Computed values

SnMnBaSb (space group Cmcm, no. 63) was studied in rMS-RPBEl, where its magnetization M equals 1.03 Bohr magnetons per atom.

FeCrTi2 (space group Fm-3m, no. 225) was studied in WC, where its magnetization M equals 0.40 Bohr magnetons per atom.